Simulation summary

crystal; system; theory; entropy of activation at 298 K and 1 bar (singlet pathway, from separated reactants) [J/(mol K)]; ZPE contribution to ΔH‡ relative to the separated reactants on the singlet surface [kJ mol⁻¹]
the gas-phase oxidative addition MoCp2 + H2O → MoHCp2(OH); -; ωB97X-D3(BJ); -169.0; 3.9
gas-phase reaction Hf(MeCp)2(CH3)2 + SiH3NHSiH3 → Hf(N(SiH3)2)(MeCp)2(CH3) + CH4; "second reactant: a molecular model of an imide bridge; surface modeled: silicon nitride"; ωB97X-D3(BJ); -231.7; 5.5
gas-phase ligand exchange Ru(C2H5)Cp(CO)2 + AlI3 → RuCpI(CO)2 + Al(C2H5)I2; -; ωB97X-D3(BJ); -190.3; -2.2
the gas-phase protolysis MoH2Cp2 + CH3OH → MoH(CH3O)Cp2 + H2; -; ωB97X-D3(BJ); -153.4; -13.2